First-principles data

Within the study of adsorption in HSE06 (starting from r2SCAN's structures), the Al₂GeS (110) surface (I-42d, No. 122) is found to have a hybrid-DFT (HSE06) adsorption energy for *H of -0.11 eV.
Within the study of adsorption in HSE06 (starting from r2SCAN+rVV10's structures), the AuSbTe (100) surface (C2/m, No. 12) is found to have a hybrid-DFT (HSE06) adsorption energy for *H of 0.25 eV, a hybrid-DFT (HSE06) adsorption energy for *Cl of -0.49 eV and a HSE06 adsorption energy difference ΔE_H* − ΔE_Cl* of 0.74 eV.
the SnLa₂Te (001) surface (C2/c, No. 15) was studied in the study of adsorption in HSE06 (starting from r2SCAN+rVV10's structures), where its hybrid-DFT (HSE06) adsorption energy for *H equals -0.15 eV.
Within the study of adsorption in HSE06 (starting from r2SCAN's structures), the (100) surface of MgZn2S3 (Cmc21) is found to have a hybrid-DFT (HSE06) adsorption energy for *H of 1.93 eV.
The (0001) surface of 1T-ZrS2 (P-3m1) (slab: large) was studied in the study of adsorption in HSE06 (starting from r2SCAN's structures) (remark: at this coverage), where its hybrid-DFT (HSE06) adsorption energy for *H equals 0.94 eV and its HSE06 adsorption energy difference ΔE_H* − ΔE_N* equals -0.89 eV.
the Ni₄LiGe₂ (100) surface (P4₂/mnm, No. 136) was studied in the study of adsorption in HSE06 (starting from r2SCAN's structures), where its hybrid-DFT (HSE06) adsorption energy for *H equals -0.77 eV, its CH₃ adsorption energy (HSE06) equals 0.34 eV and its difference in adsorption energy (H minus CH₃) at the HSE06 level equals -1.12 eV.
Within the study of adsorption in HSE06 (starting from r2SCAN's structures), the (01-12) facet of pyrophanite (manganese metatitanate) (R-3, No. 148) is found to have a hybrid-DFT (HSE06) adsorption energy for *H of 0.25 eV.
the Cu₃AsTe₄ (111) surface (P-43m, No. 215) (slab: large) was studied in the study of adsorption in HSE06 (starting from r2SCAN's structures), where its hybrid-DFT (HSE06) adsorption energy for *H equals -0.18 eV, its CO adsorption energy (HSE06) equals -0.63 eV and its difference in adsorption energy (H minus CO) at the HSE06 level equals 0.45 eV.
the PaPrO₄ (112) surface (I4₁/amd, No. 141) was studied in the study of adsorption in HSE06 (starting from r2SCAN's structures), where its hybrid-DFT (HSE06) adsorption energy for *H equals 0.43 eV.
Within the study of adsorption in HSE06 (starting from r2SCAN's structures), the monoclinic rubidium tantalate (001) surface (remark: at this coverage) is found to have a hybrid-DFT (HSE06) adsorption energy for *H of 1.19 eV.
the CuPt₂Ti (112) surface (I4/mmm, No. 139) was studied in the study of adsorption in HSE06 (starting from r2SCAN's structures), where its hybrid-DFT (HSE06) adsorption energy for *H equals -0.54 eV, its CO adsorption energy (HSE06) equals -1.29 eV and its difference in adsorption energy (H minus CO) at the HSE06 level equals 0.75 eV.
Within the study of adsorption in HSE06 (starting from r2SCAN's structures), the (001) surface of BaSc2Bi2O (P4/mmm) is found to have a hybrid-DFT (HSE06) adsorption energy for *H of 0.78 eV.